| formula | case | theory | remark | E_vac − E_CBM [eV] |
|---|---|---|---|---|
| SnBrI | sheet | PBEsol | doubtful | 3.87 |
| NiClI | ultrathin sheet | rSCAN | doubtful | 4.38 |
| InS | sheet, +3% biaxial strain in its plane | r²SCAN | - | 4.60 |
| HfPtS2Se2 | ultrathin sheet, +1.6% in-plane biaxial strain | r²SCAN | doubtful | 5.24 |
| SnSSe | ultrathin sheet | PBE | - | 5.33 |
| PtSSe | ultrathin sheet | r²SCAN | doubtful | 4.86 |
| lead monoxide | ultrathin sheet, +2.4% in-plane uniaxial strain perpendicular to the shortest lattice vector | HSE03 | - | 1.78 |
| GaSb3SeTe5 | ultrathin sheet | PBE | doubtful | 4.62 |
| Zr2Se3S3 | ultrathin sheet | LDA | doubtful | 5.00 |
| HgSbSeS2 | ultrathin sheet | LAK | - | 4.57 |
| HfSSe | ultrathin sheet | HSE06 | - | 4.82 |
| WMo2S4TeSe | sheet, -1.5% biaxial strain in its plane | LAK | doubtful | 3.41 |
| MoSSe | ultrathin sheet, +0.75% in-plane uniaxial strain perpendicular to the shortest lattice vector | HSE06@PBE | doubtful | 3.89 |
| BiSbTe3 | ultrathin sheet, uniaxially strained in-plane by +1.5%, normal to a shortest lattice vector, remaining dimensions unchanged | LDA | - | 4.01 |
| gallium(II) selenide | ultrathin sheet, +1% uniaxial strain along the shortest lattice vector, other dimensions fixed | HSE06@PBE | - | 3.79 |
| ZnBi2Te4 | ultrathin sheet | vdW-DF2 | - | 4.95 |